Computed values

elementary step CCCHCO* + * → CHCO* + C2* on W(110)
functional: r2SCAN+rVV10//rev-vdW-DF2
remark: the same calculation in rev-vdW-DF2 missed its lab check
activation barrier relative to the adsorbed reactant: 0.74 eV

the reaction AlHI2* → AlHI* + I* on Al/Ni-terminated NiAl(110)
functional: rev-vdW-DF2
remark: this method missed its lab check
activation barrier relative to the adsorbed reactant: 0.09 eV
transition-state energy relative to the gas-phase reactant: -2.09 eV

the reaction CHCHCHCHC* → CCHCHCHC* + H* on Al-terminated γ-TiAl(110)
functional: optB88-vdW//rev-vdW-DF2
remark: the same calculation in rev-vdW-DF2 missed its lab check
activation barrier relative to the adsorbed reactant: 0.36 eV

loss of one H atom from adsorbed CHCHCHCHCHO to the Cu(111) surface, leaving CHCHCCHCHO* and H*
functional: optB88-vdW//rev-vdW-DF2
remark: the same calculation in rev-vdW-DF2 missed its lab check
activation barrier relative to the adsorbed reactant: 1.15 eV

fragmentation of adsorbed Al(CH3)Cl2 into AlCl2 and CH3 adspecies on Al-terminated RuAl(100)
functional: optB88-vdW//rev-vdW-DF2
remark: the same calculation in rev-vdW-DF2 missed its lab check
activation barrier relative to the adsorbed reactant: 0.99 eV
transition-state energy relative to the gas-phase reactant: -1.26 eV

the reaction BF* → B* + F* on Mo(321) precovered with 23.4 B per nm², 1.11 nm² cell
functional: optB88-vdW//rev-vdW-DF2
remark: the same calculation in rev-vdW-DF2 missed its lab check on clean surfaces' barriers; the layer has a lower arrangement that the search missed
activation barrier relative to the adsorbed reactant: 1.07 eV
transition-state energy relative to that on the clean surface, both referenced to the gas phase: 0.73 eV

the reaction CH2CHC* → CHCHC* + H* on Ni/Si-terminated NiSi(111)
functional: r2SCAN+rVV10//rev-vdW-DF2
remark: the same calculation in rev-vdW-DF2 missed its lab check
activation barrier relative to the adsorbed reactant: 1.09 eV

Hf(NH)Br2* → Hf(NH)Br* + Br* on Hf/N-terminated HfN(100)
functional: r2SCAN+rVV10//rev-vdW-DF2
remark: the same calculation in rev-vdW-DF2 missed its lab check; the program warned about an electronic state
activation barrier relative to the adsorbed reactant: 0.34 eV

surface reaction SiICH2CHCH2(a) → CH2CHCH2(a) + SiI(a) over Si-terminated IrSi(011) (axes b < a < c)
functional: rev-vdW-DF2
remark: this method missed its lab check
activation barrier relative to the adsorbed reactant: 0.97 eV

AlH(CH3)* → Al(CH3)* + H* on Al/Co-terminated CoAl(110)
functional: r2SCAN+rVV10//rev-vdW-DF2
remark: the same calculation in rev-vdW-DF2 missed its lab check; the slab's lower magnetic state isn't used
activation barrier relative to the adsorbed reactant: 0.04 eV

reaction cyclo[C(CH3)(SiH2)CHCHCHCH]* → (MeCp)* + SiH2* on Sc/Si-terminated ScSi(010) (axes c < a < b)
functional: RPBE//rev-vdW-DF2
remark: the program warned about an electronic state
activation barrier relative to the adsorbed reactant: 0.28 eV

SiHBr* → SiBr* + H* on the Si-terminated NbSi2(10-12) surface
functional: rev-vdW-DF2
remark: this method missed its lab check
activation barrier relative to the adsorbed reactant: 0.02 eV

the reaction Mo(NH)Cl3* → MoCl3* + NH* on Mo/N-terminated β-Mo2N(001)
functional: r2SCAN+rVV10//rev-vdW-DF2
remark: the same calculation in rev-vdW-DF2 missed its lab check; the program warned about an electronic state; a much lower path may exist
activation barrier relative to the adsorbed reactant: 1.35 eV

the reaction SiCl2I2* → SiClI2* + Cl* on Si/Ti-terminated C54-TiSi2(131) (axes a < b < c)
functional: RPBE//rev-vdW-DF2
remark: an adsorbate has partly split; it probably has a faster way to split
activation barrier relative to the adsorbed reactant: 0.02 eV

the reaction Al(N(CH3)2)3I* → Al(N(CH3)2)3* + I* on Al-terminated Al3Ti(110)
functional: r2SCAN+rVV10//rev-vdW-DF2
remark: the same calculation in rev-vdW-DF2 missed its lab check
activation barrier relative to the adsorbed reactant: 0.68 eV

SiClI* -> SiCl* + I* on PtSi(011) with Si termination, in the b < a < c setting
functional: RPBE//rev-vdW-DF2
activation barrier relative to the adsorbed reactant: 0.03 eV